Calculated properties

At the r2SCAN with the gap of HSE06, with independent particles level, Ba1 O6 Ru2 (P-31m, trigonal) shows an Im(ñ) of the film at 248 nm of 1.09 and a n<sub>film</sub>(248 nm) of 2.23.